Simulation summary

compound & space group & case & theory & remark & result \\
\hline
scandium zirconium oxide Sc3ZrO6 & No. 11 & V_O^0 center (site 2 of 6), 40-atom supercell, referenced to the pure elements & r2SCAN+rVV10 & - & defect formation enthalpy ΔHf 7.29 eV \\
Zn13Al2 intermetallic & No. 166 & H_i^0 center, 30-atom supercell, Al-rich conditions & PET-OMat-S (machine-learned potential) & - & defect formation enthalpy ΔHf 1.36 eV \\
ordered MgZr0.5Ti0.5 & - & thin film exposing the (110) face, film thickness ~8 Å & HSE06 & - & near-Fermi-level density of states (DOS, window half-width ≈ 0.2 eV) 0.711 states/eV per atom \\
MgNi4Ga3 intermetallic & No. 166 & - & HSE06 & - & theoretical electronic band gap 0.00 eV \\
magnesium cadmium telluride MgCd2Te3 & No. 9 & (010)-oriented surface, 6.9 Å thin film & r2SCAN & - & VBM depth below vacuum 5.61 eV \\
Sc3CoCu2 intermetallic & No. 123 & - & LDA & - & near-Fermi-level density of states (DOS, window half-width ≈ 0.2 eV) 0.862 states/eV per atom; maximum spin magnetic moment on a single atom 0.000 Bohr magnetons \\
titanium vanadium germanide TiVGe & No. 129 & Sn_Ge center, on 1 of 8 sublattice sites & OFR2 & - & near-Fermi-level density of states (DOS, window half-width ≈ 0.4 eV) 0.634 states/eV per atom \\
CdZn2Se2Te & No. 8 & V_Se^0 center (next to 1 Cd and 3 Zn), 36-atom supercell, referenced to the pure elements & r2SCAN+D4 & doubtful: it includes the strain energy of another functional's geometry & defect formation enthalpy ΔHf 3.54 eV \\
indium aluminum antimonide In5AlSb6 & No. 115 & Bi_Sb center (site 2 of 3), on 1 of 24 sublattice sites & HSE06 & - & cell parameter a 4.615 Å; c lattice constant 19.26 Å; ⟨d⟩ from the doped site to its 4 NNs 2.826 Å; ΔV/V (per-atom volumes) 0.361 % \\
ordered Ge0.25Si0.75 & No. 59 & - & HSE06 & - & cell parameter a 3.888 Å; unit-cell parameter b 7.775 Å; c lattice constant 5.486 Å; ρ 3.142 g/cm3; average nearest-neighbor distance ⟨dNN⟩ 2.363 Å; d_min (non-H atoms only) 2.352 Å \\
vanadium nickel germanide VNiGe & No. 11 & - & PET-OMat-S (machine-learned potential) & - & Voigt–Reuss–Hill shear modulus 66.83 GPa; Young's modulus (Voigt–Reuss–Hill average) 176.9 GPa; Poisson's ratio from the Hill-averaged bulk and shear moduli 0.324; polycrystalline P-wave velocity 5.702 km/s; shear sound speed (polycrystalline) 2.911 km/s; elastic-constant Debye temperature TD 415.2 K \\
indium gold arsenide InAuAs2 & No. 12 & (010)-oriented surface, 7.4 Å thin film & optB86b-vdW & - & theoretical electronic band gap 0.00 eV \\
TiZn intermetallic & No. 123 & (101)-oriented surface, 9.0 Å thin film & LDA & doubtful: it includes the strain energy of another functional's geometry & specific surface energy 2.05 J m-2 \\
cesium cadmium bismuth bromide CsCdBiBr6 & No. 149 & - & r2SCAN+D3(BJ)-ATM+SOC & doubtful & harmonic mean of the directional hole effective masses 5.944 m0 \\
MnAl intermetallic & No. 141 & (101)-oriented surface, 13.2 Å thin film & PBEsol & - & near-Fermi-level density of states (DOS, window half-width ≈ 0.2 eV) 0.729 states/eV per atom; electron spin polarization in an energy window around EF -21.40 %; maximum spin magnetic moment on a single atom 3.407 Bohr magnetons \\
Fe2PtPdNi2 intermetallic & No. 123 & (110)-oriented surface, 3.7 Å thin film & HSE06 & doubtful & electron spin polarization in an energy window around EF -26.61 % \\
Co4Pd3 intermetallic & No. 71 & - & MEAM (force field) & doubtful: it relaxed to a cell whose proportions differ from the given one's by over 8% & bulk modulus K 224 GPa \\
Co5Ge3 & P63/mcm & (10-11) surface, 7.4 Å film & HSE06 & - & WF 4.25 eV \\
NbNi5 & P-1 & - & PBEsol & - & near-Fermi-level density of states (DOS, window half-width ≈ 0.4 eV) 0.955 states/eV per atom \\
MgZr3Pt2PdIn2 & No. 38 & (010)-oriented surface, 6.5 Å thin film & HSE06 & - & near-Fermi-level density of states (DOS, window half-width ≈ 0.2 eV) 0.823 states/eV per atom \\
ordered In0.4Ga0.6As0.6Sb0.4 & No. 119 & Ga_In^0 center, cell size N_atoms = 30 & r2SCAN & - & average outward relaxation of the first-neighbor shell around the defect -0.142 Å; max. displacement of host atoms 0.148 Å \\
Hf2S2SeTe & Pm & sheet, 1 layer & HSEsol & doubtful & VBM depth below vacuum 5.43 eV \\
Ta4NbAu intermetallic & No. 38 & - & SevenNet-l3i5 (machine-learned potential) & - & bulk modulus K 191 GPa \\
Ni3Cu2Al5 intermetallic & No. 65 & (100)-oriented surface, 8.1 Å thin film & SG4 & doubtful: it includes the strain energy of another functional's geometry & specific surface energy 1.64 J m-2 \\